With r²SCAN, we obtain for TaFeRh6 intermetallic (P4/mmm, no. 123) a net magnetization of 0.49 μB/atom.
With r2SCAN+U, we obtain for sodium barium plutonium oxide (NaBa3Pu2O9) (P1, no. 1) a formation energy of -2.95 eV atom⁻¹.
Calculations on potassium lead manganese bromide (KPbMnBr5) (C2/c, no. 15) with r2SCAN+U+rVV10 yield an average QTAIM charge of K of 0.87 e, an average QTAIM charge of Pb of 1.22 e, an average QTAIM charge of Mn of 1.32 e and an average QTAIM charge of Br of -0.68 e.
With r²SCAN, we obtain for calcium zirconium manganese silicide (CaZrMn4Si4) (P4/mmm, no. 123) a bulk elastic modulus of 128 GPa.
Calculations on Na6HCl5 (C2/m, no. 12) with HSE yield a calculated minimum direct energy gap of 6.07 eV and a calculated band gap with SOC of 5.87 eV.
Calculations on strontium lead uranium oxide (SrPbU2O8) (R-3m, no. 166) with r2SCAN shifted to the HSE06 gap + SOC yield an ordinary refractive index at 589 nm of 2.56 and a refractive index n_c at 589 nm of 2.50.
With r²SCAN, we obtain for CaMgAu2 intermetallic (R-3m, no. 166) an occupation n_5d per Au atom of 9.8 and an occupied Au 5d band center relative to the Fermi level of -4.86 eV.
Calculations on magnesium indium iridium oxide (Mg2InIrO6) (R3, no. 146) with r²SCAN yield a bulk elastic modulus of 170 GPa.
Calculations on lanthanum iridium hydride (LaIrH6) (R-3m, no. 166) with r²SCAN yield an electron band mass of 0.73 m₀.
Calculations on PdZn15 intermetallic (P-6m2, no. 187) with r²SCAN yield a Fermi-level DOS projected onto Pd 4d orbitals (per eV per Pd atom) of 0.076 and a Fermi-level DOS projected onto Zn 3d orbitals (per eV per Zn atom) of 0.004.
Calculations on Sc2Cr2Ge2C (I4/mmm, no. 139) with r²SCAN yield a zz component of the C electric-field-gradient tensor in its principal axis system of -0.53 ×10²¹ V/m² and an electric field gradient asymmetry η at the carbon nucleus of 0.45.
Calculations on lanthanum copper indium germanide (La2Cu3InGe4) (P-4m2, no. 115) with r²SCAN yield an unscreened Drude plasma energy of 3.10 eV, a smallest principal value of unscreened ħω_p of 1.45 eV, an energy of the lowest plasmon mode of 14.07 eV, an α_s (opaque sample) of 43 %, a daylight transmission at 10 nm thickness of 20 % and a hyperbolic spectral bandwidth Δ(ħω) of 0.00 eV.
With r²SCAN, we obtain for MoAs2S (C2/m, no. 12) an average Bader volume of Mo of 13.2 Å^3, an average Bader volume of As of 22.9 Å^3 and an average Bader volume of S of 21.5 Å^3.
Calculations on elpasolite-type (NH4)2NaGaF6 with r²SCAN yield a bulk elastic modulus of 45 GPa.
Calculations on FeOF (Pmmn, no. 59) with r2SCAN+U+rVV10 yield a Fe–O nearest-neighbor distance of 1.96 Å and a Fe–F nearest-neighbor distance of 1.97 Å.
With r2SCAN shifted to the HSE06 gap, we obtain for NaBa3Eu3Si6O20 (Ama2, no. 40) a threshold energy for direct absorption of 1 per micrometer of 3.50 eV, a calculated absorption onset relative to the band gap of 0.00 eV, a threshold energy for direct absorption of 10 per micrometer of 9.14 eV, an absorption coefficient at 589 nm from direct transitions of 0.00 per μm and a η_max of an ideal 0.5 μm thick solar cell (direct transitions only) of 0.9 %.
Calculations on Sc4TeSe2 (Cmcm, no. 63) with r²SCAN yield a stiffness coefficient c44 of 19.2 GPa, a stiffness coefficient c55 of 33.4 GPa and a stiffness coefficient c66 of 59.8 GPa.
With r2SCAN+rVV10, we obtain for C11H7Cl2NS (P21) a C–H nearest-neighbor distance of 1.08 Å, a C–N nearest-neighbor distance of 1.31 Å, a NN C–C separation of 1.38 Å, a C–Cl nearest-neighbor distance of 1.72 Å and a C–S nearest-neighbor distance of 1.75 Å.
Calculations on YCu5Au7 intermetallic (Imm2, no. 44) with r²SCAN yield a volume-normalized absorption cross section of a small nanosphere in water (400–700 nm) of 23 μm²/μm³ and a volume-normalized absorption cross section of a small nanosphere in water (700–1350 nm) of 2.8 μm²/μm³.
With r2SCAN+rVV10, we obtain for cesium nickel plutonium selenide (CsNiPu2Se4) (Cmcm, no. 63) a magnetization of 0.47 T and a spin polarization of the density of states at the Fermi level of 100 %.
With r²SCAN, we obtain for hafnium selenide (Hf4Se) (I-42d, no. 122) a shear modulus of 53.8 GPa, an E of 141 GPa, a negative ratio of transverse to axial strain of 0.31, a density of 12.4 g/cm3, a bulk modulus under hydrostatic loading of 121 GPa and a universal elastic anisotropy (A_U) of 0.43.
Calculations on sodium magnesium iron fluoride (NaMgFeF6) (P321, no. 150) with r2SCAN+U yield an effective density of states in the valence band at room temperature of 1.9e+21 cm⁻³, an energy separation to the next valence band of the same spin of 0.00 eV and an E_VBM − E_VBM(opposite spin) of 0.83 eV.
With r2SCAN + SOC, we obtain for NaB12CP (Ima2) a spin-splitting energy ΔE (VB) of 0.00 meV and a spin splitting of the conduction band of 0.00 meV.
Calculations on PbPdBr5 (C2/c) with r2SCAN+rVV10 yield an energy above hull (E_hull) of 36 meV atom⁻¹, a cohesive energy of 2.75 eV atom⁻¹ and a density of 5.55 g/cm3.